## hexagonal LaNiIn (10-10) surface (P-62m), 12.8 Å thick film
HSE06 hybrid DFT results
calculated band gap Eg: 0.0 eV

## CrB-type niobium monoboride (Cmcm), Mg_Nb, 1 in every 14 substituted
r²SCAN+D3(BJ)+SOC results
density of states N(E) averaged over approximately EF ± 0.4 eV: 0.248 states/eV per atom

## orthorhombic WMo₃Se₄Te₄ (Pmm2), In_Mo (site 3 of 3), 1 in every 6 substituted
r2SCAN meta-GGA results
remark: doubtful: it includes the strain energy of another functional's geometry
substitutional energy: 3.6 eV

## trigonal Au₃In₄Sb₂ (P3m1)
HISS results
remark: doubtful
density of states N(E) averaged over approximately EF ± 0.4 eV: 0.267 states/eV per atom

## trigonal MgBe₂N₂ (10-11) surface (P-3m1), 11.4 Å thick film
HSE06 hybrid DFT results
surface energy: 1.2 J/m2

## trigonal Pb₂CdSTe₂ (10-10) surface (P-3m1), 11.3 Å thick film
HISS+SOC results
ionisation energy: 5.2 eV

## tetragonal Sc₄RuAg₃ (P4/mmm), V_Sc[0] (13-fold site), 32-atom simulation cell
r2SCAN meta-GGA results
density of states N(E) averaged over approximately EF ± 0.4 eV: 0.759 states/eV per atom

## monoclinic Ca₃Ag₂F₈ (0 0 1) surface (P2/m), 9.6 Å thick film
vdW-DF3-opt1 results
CBM depth below vacuum: 3.9 eV

## orthorhombic Y₂ScRh₃ (1 0 0) surface (Cmmm), 9.4 Å thick film
HISS results
remark: doubtful: it includes the strain energy of another functional's geometry
surface energy: 1.5 J/m2

## trigonal SiSn (10-10) surface (P-3m1), H-terminated 14.7 Å slab
mTASK results
CBM depth below vacuum: 3.2 eV

## rhombohedral Ba₂PdAu₆Si (R-3m)
r²SCAN+SOC results
remark: doubtful: it includes the strain energy of another functional's geometry
ΔHf: -0.6 eV per atom

## orthorhombic Mg₃HgS₄ (Cmmm), As_S (next to 2 Hg and 4 Mg), 1 in every 16 substituted
DFT-LDA results
remark: doubtful: it includes the strain energy of another functional's geometry
substitutional energy: 2.4 eV

## Ca3Ni7Zn2 (C2/m), Cu substituting for Zn, 1 in 6
r²SCAN+rVV10 results
density of states N(E) averaged over approximately EF ± 0.4 eV: 0.728 states/eV per atom

## orthorhombic YbMgGe (Pnma), V_Ge[0], 24-atom simulation cell
DFT (PBEsol) results
density of states N(E) averaged over approximately EF ± 0.4 eV: 4.274 states/eV per atom

## orthorhombic CsAg₂BrCl₂ (Cmcm)
rev-vdW-DF2 results
remark: doubtful: it includes the strain energy of another functional's geometry
ΔHf: -1.0 eV per atom

## tetradymite-type Sb₂SeTe₂, As_Sb, 12.5% As-doped
HSE06+D3 results
a-axis length: 4.150 Å
unit-cell parameter c: 30.11 Å
average bond length at the dopant site (6 nearest neighbors): 2.906 Å
volumetric strain based on volume per atom: -1.496 %